Computed values

When α-niobyl phosphate is calculated with r²SCAN, the calculated Kane energy of the transition across the least direct gap is 0.06 eV.
When palladium selenite (space group C2/m) is calculated with r2SCAN+rVV10, the static dielectric constant is 6.8.
When NSiTi<sub>2</sub> (space group P6<sub>3</sub>/mmc) is calculated with r²SCAN, the volume is 12.3 Å³ per atom.
When KTlSn2O3 (space group Cm) is calculated with r²SCAN, the formation energy is -1.32 eV per atom.
We ran r2SCAN, averaged at 300 K on Cd<sub>2</sub>O<sub>6</sub>SbY (space group R3) and found that its mean hole mass is 3.88 mₑ.
When AlB<sub>4</sub>Sc (space group Immm) is calculated with r²SCAN, the magnetic moment is 0.00 μB per atom.
We ran r²SCAN on Nb2Ni3S8 (space group Pbam) and found that its calculated Kane energy of the transition across the least direct gap is 0.00 eV.
We ran r2SCAN, harmonic on Heusler Cu<sub>2</sub>InLa and found that its lowest optical phonon at Γ (negative if imaginary) by r2SCAN is 80 cm⁻¹, its highest phonon at Γ without the LO shift by r2SCAN is 152 cm⁻¹, its lowest phonon among the waves that double the cell (negative if imaginary) by r2SCAN is 7 cm⁻¹, its frequency of the most imaginary phonon by r2SCAN (negative, or 0 if there is none) is 0 cm⁻¹, its top of the phonon spectrum by r2SCAN is 154 cm⁻¹ and its mean phonon frequency by r2SCAN is 96 cm⁻¹.
We ran PBEsol on Ge<sub>4</sub>Li<sub>2</sub>Sb<sub>3</sub> (space group R-3m) and found that its density is 5.95 g/cm³ and its states at Fermi level is 0.40 per eV per atom.
When Cl<sub>2</sub>N<sub>3</sub>Sc (space group P-1) is calculated with r2SCAN+rVV10, the static dielectric constant is 10.4.
When AsMgTl (space group R-3m) is calculated with r2SCAN+rVV10, the magnetic moment is 0.00 μB per atom.
When Ba8CdGe3 (space group Pm) is calculated with r²SCAN, the formation energy is -0.51 eV per atom.